Calculated properties

Formula, System, Method, Remark, Result
amorphous In-Ga-Zn oxide (In:Ga:Zn = 3:2:1), "In atom (bonded to 6 O; 3.98 Å from the defect) at an O vacancy holding one H (charge +1; as H on metal; the missing O was bonded to 1 In, 1 Ga and 2 Zn; nearest metals Ga at 1.9 Å, Zn at 2.3 Å, In at 2.5 Å, Zn at 2.6 Å and Ga at 3.2 Å)", LAK on r2SCAN geometries, "such values missed their lab check, which had only other elements; a learned potential made the glass; includes a lasting rearrangement of the glass; the sign means little, as η is near 1", C_Q(¹¹⁵In) 167 MHz
amorphous oxide of In and Ga in the atomic ratio 1:5, "O atom (bonded to 3 Ga; 3.19 Å from the defect) at an O vacancy (charge +2; the missing O was bonded to 3 Ga; nearest metals Ga at 1.6 Å, Ga at 2.0 Å, Ga at 2.1 Å, In at 2.9 Å and Ga at 3.6 Å)", HSE06 on r2SCAN geometries, such values missed their lab check; a learned potential made the glass, ¹⁷O C_Q 6.17 MHz
reaction of the SiGe model cluster Ge(SiH3)3-SiH3 with OH⁻ and N(CH3)4⁺ in water that breaks the Ge–Si bond, "3 extra explicit H2O, [preassociated etchant] = 1 M, direct route, no adduct", ωB97M-V/SMD//B3LYP-D4, this method missed its lab check; the change with temperature is unreliable; ωB97M-V's barriers for Ge and SiGe are far above those from measured etch rates, "ΔG‡(80 °C, largest rise from reactants or any earlier minimum) 137.8 kJ/mol; log10 of the reaction rate per bond in 1/s from the Eyring equation at 80 °C with the preassociated etchant complex at 1 M -7.5"
the reaction CH3CH2C(O)CHCCCH* → CH2CH2C(O)CHCCCH* + H* on Ir(100), -, optB88-vdW//rev-vdW-DF2, the same calculation in rev-vdW-DF2 missed its lab check, activation energy (E_a) relative to the adsorbed reactant state 0.52 eV